First-principles data

electron ionization of gaseous SiH(SH) with neutral loss of SiH to leave SH⁺ and 2 free electrons
functional: ωB97M-V//ωB97X-D3(BJ)
remark: not checked against measurements
0 K thermochemical threshold energy: 14.25 eV

the aqueous cleavage of the Ge-O bond of Ge(OH)3-OGe(OH)3 (a cluster model of GeO2) by two HF, 3 further explicit waters, etchant at 1 mol/L, its parts already together, associative path
functional: ωB97M-V/C-PCM//B3LYP-D4
remark: this method missed its lab check; in ωB97M-V/SMD it lies below a neighboring minimum, so is no barrier from that side
ΔG‡(TS2, H transfer) measured from the separated reactants at 25 °C: 13.0 kJ/mol